Computed values

With DFT-r2SCAN, we obtain for Ru substituting for Ga in rhombohedral LaGaO3 (R-3c) (1 in 8) an a of 5.559 Å, a c-axis length of 13.32 Å, an average bond length at the dopant site (6 nearest neighbors) of 2.043 Å and a lattice volume change on a per-atom basis of 0.762 %.
With MS-B86bl, we obtain for a neutral Hf vacancy in HfZrCS (P-3m1) (32-atom cell) a DOS within ~0.4 eV of E_F of 0.251 states/eV per atom.
Calculations on Sn substituting for Si (Sn_Si) in tetragonal strontium rhodium cobalt silicide SrRhCoSi₂ (I4̄m2) (site fraction 1/10) with DFT-r2SCAN yield a DOS within ~0.4 eV of E_F of 0.397 states/eV per atom.
Calculations on a (110)-oriented surface of tetragonal BaY₂Ag₃ intermetallic (P4/mmm) (10.5 Å thick film) with r2SCAN+rVV10 (remark: doubtful: it includes the strain energy of another functional's geometry) yield a specific surface energy of 1.0 J/m².
With DFT-HSE06, we obtain for tetragonal KHBr₂ (I4/mcm) an enthalpy of formation of -1.1 eV atom⁻¹.
Calculations on a (010)-oriented surface of monoclinic KCaBrI₂ (P2₁/m) (6.9 Å thick film) with DFT (LDA) (remark: doubtful: it includes the strain energy of another functional's geometry) yield a specific surface energy of 0.4 J/m².
With DFT-PBEsol, we obtain for a (100)-oriented surface of tetragonal niobium vanadium silicide Nb₂VSi₂ (P4/mbm) (13.0 Å thick film) a work function φ of 4.3 eV.
With DFT-r2SCAN, we obtain for monoclinic Y₆SiAs₂Se₃ (C2/m) an a of 17.93 Å, a b of 4.099 Å and a c-axis length of 8.242 Å.